DFT results

Calculations on a Cl atom (bonded to Hf of the surface; accepting an H bond from O) of reacted ZrCl4 (split into Cl3Zr (on Hf and O) and Cl (on Hf)) on hydroxylated monoclinic HfO2 (-111) facet with 2.3 terminal OH and 2.3 μ-OH groups per nm² (areal coverage of 0.76 per square nanometer) with HSE06 ΔSCF on r2SCAN+rVV10 geometries (remark: its lab check passed, but had no case like this; other products may be lower) yield a Cl 2p3/2 binding energy (referenced to the vacuum level of the adsorbate-free surface, calibrated to one measured line) of 202.57 eV.
Calculations on a Cl atom (bonded to Al of the surface; Cl-surface Al 2.12 Å) of the adsorbed product of the step HfCl3* → HfCl2* + Cl* (earlier: HfCl4 dissociates at its bond to Cl) on clean α-Al2O3(0001) (areal coverage of 0.73 per square nanometer) with HSE06 ΔSCF on r2SCAN+rVV10 geometries (remark: its lab check passed, but had no case like this; the product may have lower forms) yield a Cl 2p3/2 binding energy (referenced to the vacuum level of the adsorbate-free surface, calibrated to one measured line) of 202.77 eV.